DFT results

rVV10 predicts that a sheet of Sn2AsPCl2 (space group Pm) (2 layers) (remark: doubtful) has an ionization energy of 4.5 eV.